According to HSE06, AuCs4Sn3 in I-4, No. 82 has a theoretical minimum vertical gap between the valence and conduction bands of 1.48 eV and a theoretical electronic band gap Eg with SOC included of 1.43 eV.
At the r2SCAN+rVV10 level, AlCuPY in P4/nmm, No. 129 shows a formation energy from the elements of -1.00 eV atom⁻¹.
At the r2SCAN level, Y3WN5 in P63mc (no spin) shows a cell volume per atom of 15.2 Å³/atom.
According to r2SCAN, B2Fe2OsY in R-3m, No. 166 has a mass per unit volume of 9.34 g/cm^3, an energy relative to competing phases of 85 meV per atom, a cohesive energy Ec of 5.99 eV atom⁻¹ and an electronic DOS g(EF) of 0.36 per eV per atom.
According to r2SCAN, Co2BeSi in Fm-3m has a formation energy from the elements of -0.49 eV atom⁻¹.
According to r2SCAN, BMn2Pd2 in P4/mmm, No. 123 has a cell volume per atom of 13.6 Å³/atom.
At the r2SCAN level, HoIr2 in Fd-3m shows a direction-averaged CLTE at 300 K (full QHA with r2SCAN) of 8.2 ×10⁻⁶ K⁻¹ and an absolute ratio of negative- to positive-Grüneisen mode contributions to thermal expansion at 300 K, calculated with r²SCAN of 0.00 %.
At the r2SCAN level, Al6C6Mn8Mo3Sc in Cm, No. 8 shows a cell volume per atom of 12.1 Å³/atom.
At the r2SCAN+U level, NiScSbO5 in P3c1 shows a cell volume per atom of 11.0 Å³/atom.
According to r2SCAN+rVV10, OsRhS5Y in C2/m, No. 12 has a cell volume per atom of 17.2 Å³/atom.
According to PBEsol+DMFT at 600 K with a fixed double counting, paramagnetic, B4CoFe3Y4 in P-4m2, No. 115 has a gap in the paramagnetic DMFT spectral function of 0.0 eV, a DMFT mass enhancement of 1.54, a coefficient of the T-linear electronic heat capacity per formula unit in DMFT of 56.0 mJ/(mol K²), a max. local √⟨m_z²⟩ (DMFT) of 1.91 μB and a largest long-lived local moment along one axis in paramagnetic DMFT of 0.81 μB.
According to r2SCAN, Co3Ti in I4/mmm, No. 139 has a rigidity modulus of 48 GPa and a Young's modulus E of 133 GPa.
According to r2SCAN+rVV10, ordered Mg0.4Cd0.6S in C2/m, No. 12 has an incompressibility of 84 GPa.
According to r2SCAN, KV2NSe2 in P4/mmm has a formation energy from the elements of -1.21 eV atom⁻¹.
According to r2SCAN, Ag2Cu3O6 in P-1, No. 2 has a formation energy from the elements of -0.46 eV atom⁻¹.
According to r2SCAN, CaB2TeO6 in P21/c has a magnetic moment per atom of 0.00 Bohr magnetons per atom.
At the r2SCAN level, Mn2Co3 in R-3m shows a cell volume per atom of 11.9 Å³/atom.
At the r2SCAN+U+rVV10 level, Bi2FeO5 in Cmc21 shows a magnetic moment per atom of 0.00 Bohr magnetons per atom.
According to r2SCAN+rVV10, Sc2Te5V in C2, No. 5 has a formation energy from the elements of -1.09 eV atom⁻¹.
At the r2SCAN level, the (10-10) surface of TiP-type HfAs in P63/mmc shows a surface energy σ of 1.20 J m-2.
At the r2SCAN level, Ir2VO6 in P42/mnm shows a formation energy from the elements of -1.50 eV atom⁻¹.
At the r2SCAN+U level, Cd2CoO4 in Fd-3m, No. 227 shows a rigidity modulus of 47 GPa and a Young's modulus E of 128 GPa.
At the r2SCAN level, CGa8 in P21, No. 4 shows a theoretical band gap Eg of 0.00 eV.
At the r2SCAN level, CrPRu(210) surface in Pnma, No. 62 shows an E_vac − EF of 4.54 eV.